crystal & symmetry & case & functional & remark & result \\
\hline
SrRh$_2$As$_2$ & P3$_2$21 & on the lattice of SrRh2P2 & DFT-r2SCAN & - & mean nearest-neighbor separation 2.454 Å; mean distance d$_{avg}$ of the 4 nearest atoms from the As site 2.352 Å \\
AlSiCN & P3m1 & +2.4% biaxial strain in the (0001) plane, other dimensions held & DFT-r2SCAN & - & mean nearest-neighbor separation 1.869 Å; minimum first-shell coordination distance d$_{min}$ of C 1.909 Å; longest center-to-vertex distance in the C coordination polyhedron 2.023 Å \\
Sc$_4$As$_3$Se & Cmmm & on the lattice of Sc4Sb3Se & DFT-r2SCAN & - & mean nearest-neighbor separation 2.859 Å; mean distance d$_{avg}$ of the 6 nearest atoms from the As site 2.872 Å \\
EuGe2-type barium silicide & - & +1.5% biaxial strain in the (10-10) plane, other dimensions held & DFT-r2SCAN & - & mean nearest-neighbor separation 2.747 Å; minimum first-shell coordination distance d$_{min}$ of Ba 3.329 Å; longest center-to-vertex distance in the Ba coordination polyhedron 3.351 Å \\
VSn$_2$S$_6$ & R$\bar{3}$ & on the lattice of ZrSn2S6 & r²SCAN+D3(BJ) & - & mean nearest-neighbor separation 2.444 Å; mean distance d$_{avg}$ of the 6 nearest atoms from the V site 2.402 Å \\
Hf2Ge & I4/mcm & +3% shear strain between [001] and [110] & DFT-r2SCAN & - & mean nearest-neighbor separation 2.750 Å; minimum first-shell coordination distance d$_{min}$ of Hf 2.795 Å; longest center-to-vertex distance in the Hf coordination polyhedron 3.534 Å \\
Na3LuBr6 & R3 & on the lattice of Na3LuCl6 & DFT-HSE06 & - & mean nearest-neighbor separation 2.716 Å; mean distance d$_{avg}$ of the 4 nearest atoms from the Br site 2.786 Å \\
TiCuB & P$\bar{3}$m1 & on the lattice of TiAuB & DFT-r2SCAN & - & mean nearest-neighbor separation 2.289 Å; mean distance d$_{avg}$ of the 12 nearest atoms from the Cu site 2.912 Å \\
V$_2$MoPd & P4/nmm & on the lattice of V2MoAu & DFT-r2SCAN & - & mean nearest-neighbor separation 2.643 Å; mean distance d$_{avg}$ of the 14 nearest atoms from the Pd site 2.920 Å \\
Mo$_3$Ni$_2$ & C2/m & on the lattice of Fe3Ni2 & DFT-PBEsol & - & mean nearest-neighbor separation 2.338 Å; mean distance d$_{avg}$ of the 14 nearest atoms from the Mo site 2.611 Å \\
Cu & Fm-3m & +5.4% shear strain between [001] and [110] & DFT-r2SCAN & - & mean nearest-neighbor separation 2.482 Å; minimum first-shell coordination distance d$_{min}$ of Cu 2.482 Å; longest center-to-vertex distance in the Cu coordination polyhedron 2.578 Å \\
Sr$_2$CdAsSb & Cmc2$_1$ & +1.5% biaxial strain in the (010) plane, other dimensions held & DFT-HSE06 & - & mean nearest-neighbor separation 2.957 Å; minimum first-shell coordination distance d$_{min}$ of Cd 2.765 Å; longest center-to-vertex distance in the Cd coordination polyhedron 3.017 Å \\
tristrontium diarsenide (Sr$_3$As$_2$) & P$\bar{3}$m1 & on the lattice of Ca3As2 & DFT-PBEsol & - & mean nearest-neighbor separation 2.953 Å; average distance from the Sr site to its first coordination shell 3.186 Å \\
ordered In$_{0.4}$Al$_{0.6}$As$_{0.4}$Sb$_{0.6}$ & R3m & -4.5% biaxial strain in the (0001) plane, other dimensions held & DFT-HSE06 & - & mean nearest-neighbor separation 2.543 Å; minimum first-shell coordination distance d$_{min}$ of In 2.570 Å; longest center-to-vertex distance in the In coordination polyhedron 2.765 Å \\
BaAgGa$_3$ & I$\bar{4}$m2 & on the lattice of BaMgGa3 & DFT-r2SCAN & - & mean nearest-neighbor separation 2.863 Å; mean distance d$_{avg}$ of the 4 nearest atoms from the Ag site 2.702 Å \\
MgAl2O4 spinel & Fd-3m & +2.4% uniaxial strain along [111], other dimensions held & DFT-r2SCAN & - & mean nearest-neighbor separation 1.932 Å; minimum first-shell coordination distance d$_{min}$ of Al 1.921 Å; longest center-to-vertex distance in the Al coordination polyhedron 1.937 Å \\
InGe$_2$Sb & I$\bar{4}$2d & - & DFT-r2SCAN & - & mean nearest-neighbor separation 2.659 Å; unit-cell parameter a 6.165 Å; c 12.27 Å; mean distance d$_{avg}$ of the 4 nearest atoms from the In site 2.653 Å \\
NiGaAl & F-43m & on the lattice of CuGaAl & DFT-r2SCAN & - & mean nearest-neighbor separation 2.476 Å; mean distance d$_{avg}$ of the 8 nearest atoms from the Ni site 2.476 Å \\
SnSi$_2$ & I$\bar{4}$m2 & on the lattice of GeSi2 & DFT-r2SCAN & - & mean nearest-neighbor separation 2.358 Å; mean distance d$_{avg}$ of the 4 nearest atoms from the Sn site 2.441 Å \\
BaCdO$_2$ & P3$_1$21 & on the lattice of BaZnO2 & DFT-r2SCAN & - & mean nearest-neighbor separation 2.141 Å; mean distance d$_{avg}$ of the 4 nearest atoms from the Cd site 2.096 Å \\
Cs$_2$SnCl$_5$I & I4mm & on the lattice of Cs2GeCl5I & DFT-r2SCAN & - & mean nearest-neighbor separation 2.777 Å; mean distance d$_{avg}$ of the 5 nearest atoms from the Sn site 2.462 Å \\
SrHgO$_2$ & P6$_3$/mmc & - & DFT-r2SCAN & doubtful: two programs disagree under PBEsol & mean nearest-neighbor separation 2.104 Å \\
VRuSb & F$\bar{4}$3m & on the lattice of VFeSb & DFT-PBEsol & - & mean nearest-neighbor separation 2.478 Å; mean distance d$_{avg}$ of the 8 nearest atoms from the Ru site 2.478 Å \\
BaSr$_2$Bi$_2$ & P$\bar{3}$m1 & on the lattice of BaSr2Sb2 & DFT-HSE06 & doubtful: two programs disagree under PBEsol & mean nearest-neighbor separation 3.376 Å \\
nickel disilicide (NiSi$_2$) & Pnnm & on the lattice of PtSi2 & DFT-r2SCAN & - & mean nearest-neighbor separation 2.383 Å; mean distance d$_{avg}$ of the 8 nearest atoms from the Ni site 2.530 Å \\
sphalerite-type cadmium(II) selenide & - & +3% biaxial strain in the (111) plane, other dimensions held & DFT-r2SCAN & - & mean nearest-neighbor separation 2.696 Å; minimum first-shell coordination distance d$_{min}$ of Cd 2.696 Å; longest center-to-vertex distance in the Cd coordination polyhedron 2.717 Å \\
ordered CsPbICl$_{1.5}$Br$_{0.5}$ & Amm2 & +1.8% shear strain between [100] and [001] & DFT-HSE06 & - & mean nearest-neighbor separation 3.137 Å; minimum first-shell coordination distance d$_{min}$ of Br 3.032 Å; longest center-to-vertex distance in the Br coordination polyhedron 3.032 Å \\
ordered LaPtSb$_{0.25}$P$_{0.75}$ & Imm2 & on the lattice of La4Pt4SbAs3 & DFT-r2SCAN & - & mean nearest-neighbor separation 2.725 Å; mean distance d$_{avg}$ of the 3 nearest atoms from the P site 2.512 Å \\
magnesium hexafluorogermanate (MgGeF$_6$) & Fm$\bar{3}$m & on the lattice of MgTiF6 & DFT-r2SCAN & - & mean nearest-neighbor separation 1.838 Å; mean distance d$_{avg}$ of the 6 nearest atoms from the Ge site 1.810 Å \\
AgCu$_2$Sn$_2$ & P$\bar{6}$m2 & on the lattice of PdCu2Sn2 & DFT-r2SCAN & - & mean nearest-neighbor separation 2.555 Å; mean distance d$_{avg}$ of the 11 nearest atoms from the Ag site 2.766 Å \\
Pb$_2$ZnS$_3$ & Immm & on the lattice of Pb2CdS3 & DFT-r2SCAN & - & mean nearest-neighbor separation 2.748 Å; mean distance d$_{avg}$ of the 6 nearest atoms from the Zn site 2.734 Å \\
BZO (BaZrO$_3$) & I4/mcm & +4.5% shear strain between [110] and [001] & DFT-r2SCAN & - & mean nearest-neighbor separation 2.265 Å; minimum first-shell coordination distance d$_{min}$ of Zr 2.104 Å; longest center-to-vertex distance in the Zr coordination polyhedron 2.106 Å \\